Relaxed structures from a DFT study of these cases:
- a bilayer of BiTeCl (Cl-Bi-Te from the bottom) on BiTeCl (Te-Bi-Cl from the bottom) in AbC AcB stacking; sites lettered from the bottom, anions in capitals
- a bilayer of BiTeCl (Cl-Bi-Te from the bottom) on BiTeCl (Te-Bi-Cl from the bottom) midway between AbC AcB and AbC BaC stacking; sites lettered from the bottom, anions in capitals
- a bilayer of BiTeCl (Cl-Bi-Te from the bottom) on BiTeCl (Te-Bi-Cl from the bottom) in AbC CbA stacking; sites lettered from the bottom, anions in capitals
- a bilayer of BiTeCl (Cl-Bi-Te from the bottom) on BiTeCl (Te-Bi-Cl from the bottom) sliding from AbC AcB to AbC BaC stacking; sites lettered from the bottom, anions in capitals
- a bilayer of BiTeCl (Cl-Bi-Te from the bottom) on BiTeCl (Te-Bi-Cl from the bottom) with its upper layer shifted 1/6 of the cell's long diagonal from AbC CbA stacking; sites lettered from the bottom, anions in capitals
- a bilayer of BiTeCl (Cl-Bi-Te from the bottom) on BiTeCl (Te-Bi-Cl from the bottom) with its upper layer shifted 5/12 of the cell's long diagonal from AbC CbA stacking; sites lettered from the bottom, anions in capitals

They can include metastable forms, forms that only their symmetry keeps from distorting, and reference structures, such as a clean host or a free molecule. Many lattices were held, and may come from another functional.

A free-standing sheet (2 Bi, 2 Cl and 2 Te atoms), relaxed in r2SCAN+rVV10:
6
Lattice="3.6778 -2.1234 0 3.6778 2.1234 0 0 0 24" pbc="T T F"
Te 0 0 6.807
Bi 2.452 0 8.575
Cl 4.904 0 10.192
Cl 4.904 0 13.808
Bi 2.452 0 15.425
Te 0 0 17.193

A free-standing sheet (2 Bi, 2 Cl and 2 Te atoms), relaxed in r2SCAN+rVV10 with the layers' lateral shift held:
6
Lattice="3.6778 -2.1234 0 3.6778 2.1234 0 0 0 24" pbc="T T F"
Te 0.004 0 6.975
Bi 2.464 0 8.743
Cl 4.887 0 10.358
Cl 6.144 0 13.642
Bi 3.668 0 15.257
Te 1.221 0 17.025

A free-standing sheet (2 Bi, 2 Cl and 2 Te atoms), relaxed in r2SCAN+rVV10:
6
Lattice="3.6778 -2.1234 0 3.6778 2.1234 0 0 0 24" pbc="T T F"
Te 0 0 7.284
Bi 2.452 0 9.053
Cl 4.904 0 10.662
Cl 0 0 13.341
Bi 4.904 0 14.946
Te 2.452 0 16.715

A free-standing sheet (2 Bi, 2 Cl and 2 Te atoms), relaxed in r2SCAN+rVV10 with the layers' lateral shift held:
6
Lattice="3.6778 -2.1234 0 3.6778 2.1234 0 0 0 24" pbc="T T F"
Te 7.352 0 7.224
Bi 2.442 0 8.992
Cl 4.917 0 10.603
Cl 0.607 0 13.399
Bi 5.52 0 15.007
Te 3.068 0 16.776

A free-standing sheet (2 Bi, 2 Cl and 2 Te atoms), relaxed in r2SCAN+rVV10 with the layers' lateral shift held:
6
Lattice="3.6778 -2.1234 0 3.6778 2.1234 0 0 0 24" pbc="T T F"
Te 0 0 7.179
Bi 2.448 0 8.948
Cl 4.908 0 10.557
Cl 1.23 0 13.443
Bi 6.126 0 15.052
Te 3.678 0 16.821

A free-standing sheet (1 Bi, 1 Cl and 1 Te atoms), relaxed in r2SCAN+rVV10:
3
Lattice="3.6521 -2.1234 0 3.6521 2.1234 0 0 0 18" pbc="T T F"
Te 7.298 0 7.299
Bi 2.434 0 9.074
Cl 4.876 0 10.702

A free-standing sheet (1 Bi, 1 Cl and 1 Te atoms), relaxed in r2SCAN+rVV10:
3
Lattice="3.7036 -2.1234 0 3.7036 2.1234 0 0 0 18" pbc="T T F"
Te 0.006 0 7.314
Bi 2.47 0 9.076
Cl 4.931 0 10.685

A free-standing sheet (2 Bi, 2 Cl and 2 Te atoms), relaxed in rev-vdW-DF2:
6
Lattice="3.6807 -2.125 0 3.6807 2.125 0 0 0 25" pbc="T T F"
Te 0 0 7.294
Bi 2.454 0 9.084
Cl 4.908 0 10.713
Cl 4.908 0 14.287
Bi 2.454 0 15.916
Te 0 0 17.706

A free-standing sheet (2 Bi, 2 Cl and 2 Te atoms), relaxed in rev-vdW-DF2 with the layers' lateral shift held:
6
Lattice="3.6807 -2.125 0 3.6807 2.125 0 0 0 25" pbc="T T F"
Te 0.005 0 7.455
Bi 2.465 0 9.245
Cl 4.891 0 10.872
Cl 6.149 0 14.128
Bi 3.671 0 15.755
Te 1.222 0 17.545

A free-standing sheet (2 Bi, 2 Cl and 2 Te atoms), relaxed in rev-vdW-DF2:
6
Lattice="3.6807 -2.125 0 3.6807 2.125 0 0 0 25" pbc="T T F"
Te 0 0 7.753
Bi 2.454 0 9.543
Cl 4.908 0 11.164
Cl 0 0 13.836
Bi 4.908 0 15.457
Te 2.454 0 17.246

A free-standing sheet (2 Bi, 2 Cl and 2 Te atoms), relaxed in rev-vdW-DF2 with the layers' lateral shift held:
6
Lattice="3.6807 -2.125 0 3.6807 2.125 0 0 0 25" pbc="T T F"
Te 7.358 0 7.692
Bi 2.445 0 9.482
Cl 4.919 0 11.106
Cl 0.608 0 13.895
Bi 5.524 0 15.518
Te 3.07 0 17.307

A free-standing sheet (2 Bi, 2 Cl and 2 Te atoms), relaxed in rev-vdW-DF2 with the layers' lateral shift held:
6
Lattice="3.6807 -2.125 0 3.6807 2.125 0 0 0 25" pbc="T T F"
Te 0 0 7.65
Bi 2.451 0 9.44
Cl 4.911 0 11.064
Cl 1.23 0 13.936
Bi 6.131 0 15.56
Te 3.68 0 17.35

A free-standing sheet (1 Bi, 1 Cl and 1 Te atoms), relaxed in rev-vdW-DF2:
3
Lattice="3.6549 -2.125 0 3.6549 2.125 0 0 0 18" pbc="T T F"
Te 7.304 0 7.282
Bi 2.437 0 9.079
Cl 4.879 0 10.718

A free-standing sheet (1 Bi, 1 Cl and 1 Te atoms), relaxed in rev-vdW-DF2:
3
Lattice="3.7065 -2.125 0 3.7065 2.125 0 0 0 18" pbc="T T F"
Te 0.006 0 7.297
Bi 2.471 0 9.08
Cl 4.936 0 10.702

A free-standing sheet (2 Bi, 2 Cl and 2 Te atoms), relaxed in optB86b-vdW:
6
Lattice="3.6683 -2.1179 0 3.6683 2.1179 0 0 0 25" pbc="T T F"
Te 0 0 7.295
Bi 2.446 0 9.088
Cl 4.891 0 10.722
Cl 4.891 0 14.278
Bi 2.446 0 15.912
Te 0 0 17.705

A free-standing sheet (2 Bi, 2 Cl and 2 Te atoms), relaxed in optB86b-vdW with the layers' lateral shift held:
6
Lattice="3.6683 -2.1179 0 3.6683 2.1179 0 0 0 25" pbc="T T F"
Te 0.006 0 7.456
Bi 2.458 0 9.249
Cl 4.873 0 10.881
Cl 6.13 0 14.119
Bi 3.658 0 15.751
Te 1.217 0 17.544

A free-standing sheet (2 Bi, 2 Cl and 2 Te atoms), relaxed in optB86b-vdW:
6
Lattice="3.6683 -2.1179 0 3.6683 2.1179 0 0 0 25" pbc="T T F"
Te 0 0 7.743
Bi 2.446 0 9.536
Cl 4.891 0 11.162
Cl 0 0 13.839
Bi 4.891 0 15.464
Te 2.446 0 17.257

A free-standing sheet (2 Bi, 2 Cl and 2 Te atoms), relaxed in optB86b-vdW with the layers' lateral shift held:
6
Lattice="3.6683 -2.1179 0 3.6683 2.1179 0 0 0 25" pbc="T T F"
Te 7.333 0 7.685
Bi 2.437 0 9.478
Cl 4.903 0 11.107
Cl 0.605 0 13.894
Bi 5.506 0 15.522
Te 3.06 0 17.314

A free-standing sheet (2 Bi, 2 Cl and 2 Te atoms), relaxed in optB86b-vdW with the layers' lateral shift held:
6
Lattice="3.6683 -2.1179 0 3.6683 2.1179 0 0 0 25" pbc="T T F"
Te 0 0 7.642
Bi 2.442 0 9.435
Cl 4.894 0 11.064
Cl 1.226 0 13.936
Bi 6.111 0 15.565
Te 3.668 0 17.358

A free-standing sheet (1 Bi, 1 Cl and 1 Te atoms), relaxed in optB86b-vdW:
3
Lattice="3.6426 -2.1179 0 3.6426 2.1179 0 0 0 18" pbc="T T F"
Te 7.279 0 7.278
Bi 2.429 0 9.078
Cl 4.863 0 10.722

A free-standing sheet (1 Bi, 1 Cl and 1 Te atoms), relaxed in optB86b-vdW:
3
Lattice="3.694 -2.1179 0 3.694 2.1179 0 0 0 18" pbc="T T F"
Te 0.006 0 7.293
Bi 2.462 0 9.08
Cl 4.919 0 10.706

A free-standing sheet (2 Bi, 2 Cl and 2 Te atoms), relaxed in LDA:
6
Lattice="3.6227 -2.0915 0 3.6227 2.0915 0 0 0 24" pbc="T T F"
Te 0 0 6.913
Bi 2.415 0 8.683
Cl 4.83 0 10.269
Cl 4.83 0 13.731
Bi 2.415 0 15.317
Te 0 0 17.087

A free-standing sheet (2 Bi, 2 Cl and 2 Te atoms), relaxed in LDA with the layers' lateral shift held:
6
Lattice="3.6227 -2.0915 0 3.6227 2.0915 0 0 0 24" pbc="T T F"
Te 0.003 0 7.066
Bi 2.422 0 8.835
Cl 4.821 0 10.421
Cl 6.045 0 13.579
Bi 3.618 0 15.165
Te 1.205 0 16.934

A free-standing sheet (2 Bi, 2 Cl and 2 Te atoms), relaxed in LDA:
6
Lattice="3.6227 -2.0915 0 3.6227 2.0915 0 0 0 24" pbc="T T F"
Te 0 0 7.386
Bi 2.415 0 9.156
Cl 4.83 0 10.74
Cl 0 0 13.263
Bi 4.83 0 14.843
Te 2.415 0 16.612

A free-standing sheet (2 Bi, 2 Cl and 2 Te atoms), relaxed in LDA with the layers' lateral shift held:
6
Lattice="3.6227 -2.0915 0 3.6227 2.0915 0 0 0 24" pbc="T T F"
Te 7.243 0 7.321
Bi 2.407 0 9.09
Cl 4.841 0 10.675
Cl 0.6 0 13.327
Bi 5.436 0 14.909
Te 3.021 0 16.678

A free-standing sheet (2 Bi, 2 Cl and 2 Te atoms), relaxed in LDA with the layers' lateral shift held:
6
Lattice="3.6227 -2.0915 0 3.6227 2.0915 0 0 0 24" pbc="T T F"
Te 0 0 7.275
Bi 2.412 0 9.044
Cl 4.833 0 10.628
Cl 1.21 0 13.372
Bi 6.035 0 14.956
Te 3.623 0 16.725

A free-standing sheet (1 Bi, 1 Cl and 1 Te atoms), relaxed in LDA:
3
Lattice="3.5973 -2.0915 0 3.5973 2.0915 0 0 0 18" pbc="T T F"
Te 7.188 0 7.316
Bi 2.398 0 9.092
Cl 4.802 0 10.685

A free-standing sheet (1 Bi, 1 Cl and 1 Te atoms), relaxed in LDA:
3
Lattice="3.648 -2.0915 0 3.648 2.0915 0 0 0 18" pbc="T T F"
Te 0.006 0 7.331
Bi 2.432 0 9.094
Cl 4.858 0 10.668

A free-standing sheet (2 Bi, 2 Cl and 2 Te atoms), relaxed in r2SCAN+rVV10 with the layers' lateral shift held:
6
Lattice="3.6778 -2.1234 0 3.6778 2.1234 0 0 0 24" pbc="T T F"
Te 3.678 2.118 7.082
Bi 2.448 -0.012 8.85
Cl 4.908 0.018 10.464
Cl 1.23 0.513 13.536
Bi 6.126 0.543 15.15
Te 3.678 0.536 16.918
